Simulation summary

We ran DFT (r2SCAN) on 211 MAX phase Cr2AlC and found that its rms vibrational amplitude of chromium along a single axis at T = 298 K is 0.054 Å, its rms vibrational amplitude of aluminum along a single axis at T = 298 K is 0.070 Å and its rms vibrational amplitude of carbon along a single axis at T = 298 K is 0.062 Å.